DFT results

rVV10 run on gold monobromide (AuBr) (space group Cmme, No. 67) (remark: without LO-TO splitting) finished: highest Γ-point phonon frequency = 219 cm^-1